Calculated properties

hexagonal AgNb2B6 (space group P6/mmm) was studied in PET-OMAD-S (machine-learned potential), where its bulk modulus K equals 237 GPa. Ni4Zn3Al (space group I4/mmm) (at 2.5 GPa) was studied in SevenNet-0 (machine-learned potential) (remark: without LO-TO splitting), where its highest-frequency Γ mode without LO–TO splitting equals 305 cm⁻¹. tetragonal SrMgZnSi2 (space group I-4m2) (at the lattice parameters of SrAgZnSi2) was studied in r2SCAN, where its phonon-limited in-plane resistivity ρ_ab at room temperature equals 37.47 μΩ-cm, its c-axis resistivity due to electron-phonon scattering at room temperature equals 36.45 μΩ-cm, its λ equals 0.228 and its electron mean free path λ (300 K) equals 11.82 nm. Mg2YCo2 (space group I4/mmm) was studied in HSE06, where its V/N equals 20.2 Å^3/atom. ScPdSi (space group P-6m2) was studied in PET-OMAD-S (machine-learned potential), where its bulk modulus K equals 126 GPa. Within BLYP, LiHfRhPb (space group F-43m) (remark: doubtful) is found to have a total (electronic + ionic) dielectric constant of 37.0. trigonal In5GaP4As2 (space group P3m1) was studied in PET-MAD-S 1.6 (machine-learned potential), where its formation energy equals -0.37 eV per atom. Within r2SCAN, trigonal BaNaMg2In2 (space group P-3m1) is found to have a N(E) within ~0.2 eV of E_F of 0.593 states/eV per atom, a free-carrier plasma energy averaged over all directions of 3.619 eV, a free-carrier plasma energy in the ab plane of 4.022 eV, an unscreened plasma frequency along c of 2.636 eV, a directionally averaged resistivity–mean free path product of 20.32 10⁻¹⁶ Ω m² and a basal-plane ρλ of 16.83 10⁻¹⁶ Ω m².